| Formula | Symmetry | Case | Method | Remark | Defect formation energy [eV] |
|---|---|---|---|---|---|
| RbSbS₂ | P1̄ | neutral rubidium-site vacancy (site 1 of 2), 32-atom supercell, referenced to the pure elements | DFT (r2SCAN) | - | 3.7 |
| CdIn₂SnO₆ | R3 | neutral cadmium-on-indium antisite defect (site 2 of 2), 30-atom supercell, referenced to the pure elements | optB88-vdW | doubtful: it includes the strain energy of another functional's geometry | 2.9 |
| cubic CeO₂ | - | neutral oxygen interstitial, 48-site supercell, μ_O at the O-rich limit | hybrid DFT (HSE06) | doubtful: it includes the strain energy of another functional's geometry | 2.0 |
| InAl₂BP₄ | R3m | neutral phosphorus-on-aluminum antisite defect (site 1 of 2), 32-atom supercell, referenced to the pure elements | DFT (LDA) | doubtful: it includes the strain energy of another functional's geometry | 2.7 |
| VMoF6 | R-3 | neutral Mo vacancy, 32-atom cell, from the pure elements | hybrid DFT (HSE06) | doubtful: two programs disagree under PBEsol | 4.5 |
| Ti2WCu | P4/mmm | neutral Ti-on-Cu antisite, 32-atom cell, from the pure elements | hybrid DFT (HSE06) | doubtful: it includes the strain energy of another functional's geometry | 0.6 |
| Na₁₆Ba₆N | Im3̄m | neutral sodium-site vacancy (6-fold site), 46-atom supercell, referenced to the pure elements | DFT (PBEsol) | - | 0.5 |
| Pb3Sn3SSe5 | P3m1 | neutral Sn-on-Se antisite (site 2 of 5), 36-atom cell, from the pure elements | PET-OMat-S (machine-learned potential) | - | 2.2 |
| CaMgAl | C2/m | neutral Al vacancy, 36-atom cell, from the pure elements | hybrid DFT (HSE06) | doubtful: it includes the strain energy of another functional's geometry | 1.1 |
| NaBa₄B₃N₆ | Im3̄m | neutral sodium-on-barium antisite defect, 28-atom supercell, referenced to the pure elements | DFT (PBEsol) | - | 3.1 |
| Cu2In | Cmcm | neutral O interstitial, 36-atom cell, Cu-rich | hybrid DFT (HSE06) | doubtful: it includes the strain energy of another functional's geometry | -0.3 |
| Pt₄Cu₂Al₉ | P1̄ | neutral copper-on-platinum antisite defect (next to 8 Al, 1 Cu and 2 Pt), 30-atom supercell, referenced to the pure elements | DFT (PBEsol) | - | 2.0 |
| Ca2ZnGa4Al3 | P-4m2 | neutral Ga vacancy (site 3 of 3), 30-atom cell, from the pure elements | r²SCAN+D3(BJ)-ATM | doubtful: it includes the strain energy of another functional's geometry | 1.7 |
| Nb₄Pd₅ | I4/mmm | neutral palladium-site vacancy (next to 6 Nb and 6 Pd), 27-site supercell, μ_Nb at the Nb-rich limit | hybrid DFT (HSE06) | doubtful: it includes the strain energy of another functional's geometry | 1.6 |
| Cs₂ScCoBr₆ | P3̄m1 | neutral cesium-site vacancy, 30-atom supercell, referenced to the pure elements | DFT (r2SCAN) | - | 3.1 |
| Mg₁₂In₃Bi | P4/mmm | neutral bismuth-on-magnesium antisite defect (site 5 of 5), 32-atom supercell, referenced to the pure elements | DFT (PBEsol) | - | 0.1 |
| MgCdZn₄O₆ | P3 | neutral zinc-site vacancy (site 2 of 2), 36-atom supercell, referenced to the pure elements | TM | doubtful: it includes the strain energy of another functional's geometry | 5.9 |
| TaFe4Zn | F-43m | neutral N interstitial, 24-atom cell, from the pure elements | DFT (PBEsol) | - | 0.9 |
| RbTlClBr | P4/mmm | neutral rubidium interstitial, 32-atom supercell, referenced to the pure elements | hybrid DFT (HSE06) | doubtful: it includes the strain energy of another functional's geometry | 0.8 |
| Sc₃AsTe₂ | C2/c | neutral tellurium-on-scandium antisite defect (site 2 of 2), 36-atom supercell, referenced to the pure elements | TM | doubtful: it includes the strain energy of another functional's geometry | 2.7 |
| ScIn3Al4N8 | C2 | neutral Sc-on-In antisite (site 2 of 2), 32-atom cell, from the pure elements | DFT (r2SCAN) | - | -3.4 |
| YZnGa2 | P4/mmm | neutral Y vacancy, 32-atom cell, from the pure elements | hybrid DFT (HSE06) | doubtful: it includes the strain energy of another functional's geometry | 3.3 |
| Au₅Ag₄In₃ | Cm | neutral gold-on-silver antisite defect (next to 3 Ag, 6 Au and 3 In), 36-atom supercell, referenced to the pure elements | DFT (PBEsol) | - | 0.0 |
| Ti₅NbIr₆ | Immm | neutral titanium-site vacancy (next to 8 Ir, 2 Nb and 2 Ti), 24-atom supercell, referenced to the pure elements | DFT (r2SCAN) | - | 3.3 |